DFT results

1. O-site vacancy in a low-density amorphous InGaZnO4 model (5.24 g/cm³), structure 2, 168 atoms per cell: HSE06 + transition-state theory with r²SCAN prefactors (remark: a learned potential made the glass; not checked against measurements) log10 of the defect's diffusivity in cm²/s (at 100 °C, Fermi level at the conduction band minimum, with trapping at charge 0) -24.7, log10 of the defect's diffusivity in cm²/s (at 200 °C, Fermi level at the conduction band minimum, with trapping at charge 0) -19.8, log10 of the defect's diffusivity in cm²/s (at 300 °C, Fermi level at the conduction band minimum, with trapping at charge 0) -16.7, log10 of the defect's diffusivity in cm²/s (at 400 °C, Fermi level at the conduction band minimum, with trapping at charge 0) -14.5